Si in Fd-3m, 90° Shockley partial dislocation with an O interstitial, Burgers vector 1/6⟨112⟩, line along ⟨110⟩, glide plane (111), core structure: glide set, with the single-period reconstruction, one defect per 15.4 Å of line by DFT-r2SCAN (remark: this method missed its lab check) → defect–dislocation interaction energy, attraction counted as positive, Fermi energy 0.08 eV above the valence band edge 0.94 eV, defect–dislocation interaction energy, attraction counted as positive, Fermi energy 0.59 eV above the valence band edge 0.94 eV
SiC in P6_3mc, substitutional B on the C site at the Si core of the basal 90° Shockley partial dislocation, 4H polytype, Burgers vector 1/3⟨1-100⟩, line along ⟨11-20⟩, glide plane (0001), core structure: glide set, with the single-period reconstruction, one defect per 12.3 Å of line by DFT-r2SCAN (remark: this method missed its lab check in Si) → defect–dislocation interaction energy at defect charge q = -1, with attraction counted as positive 0.94 eV, defect–dislocation interaction energy at defect charge q = +1, with attraction counted as positive 2.97 eV, defect–dislocation interaction energy at defect charge q = 0, with attraction counted as positive 1.80 eV
GaN in P6_3mc, substitutional In on the Ga site at a mixed-type threading dislocation with b = a + c, 1/3⟨11-23⟩ dislocation on (1-100), line parallel to [0001], energetically preferred core among those found, defect–defect distance along the line 10.4 Å by DFT-r2SCAN (remark: this method missed its lab check in Si; may not be converged with the cell's size; the clean core glided as it trapped holes) → defect–dislocation interaction energy, attraction counted as positive, Fermi energy 0.5 eV above the valence band edge 1.13 eV, defect–dislocation interaction energy, attraction counted as positive, Fermi energy 1.99 eV above the valence band edge 1.13 eV
GaAs in F-43m, As on Ga's site at the As core of the 90° Shockley partial, Burgers vector 1/6⟨112⟩, line along ⟨110⟩, glide plane (111), core structure: glide set, with the double-period reconstruction, one defect per 16.0 Å of line by dielectric-dependent r2SCAN hybrid on r2SCAN geometries (remark: the same calculation in r2SCAN missed its lab check in Si; includes the potential of a charged line, which depends on the cell) → dislocation binding energy with the Fermi level at the middle of the band gap, positive if attractive, defect charge +1 in the bulk and -2 at the dislocation core 1.26 eV
W in Im-3m, W-site Cr impurity at the edge dislocation (b = 1/2⟨111⟩), 1/2⟨111⟩(110) slip system, dislocation line along ⟨112⟩, one defect every 7.7 Å along the dislocation by r2SCAN on PBEsol geometries (remark: this method missed its lab check) → defect–dislocation interaction energy, with attraction counted as positive 0.94 eV
Rh in Fm-3m, Re solute substituting for Rh at the 60° dislocation with Burgers vector 1/2⟨110⟩, 1/2⟨110⟩(111) slip system, dislocation line along ⟨110⟩, one defect every 8.0 Å along the dislocation by RPBE on PBEsol geometries (remark: the same calculation in r2SCAN missed its lab check in other metals) → defect–dislocation interaction energy, with attraction counted as positive 0.12 eV
Mo in Im-3m, Mo-site Bi impurity at the edge dislocation (b = 1/2⟨111⟩), 1/2⟨111⟩(110) slip system, dislocation line along ⟨112⟩, one defect every 7.7 Å along the dislocation by DFT-PBEsol (remark: the same calculation in r2SCAN missed its lab check in other metals) → defect–dislocation interaction energy, with attraction counted as positive 1.77 eV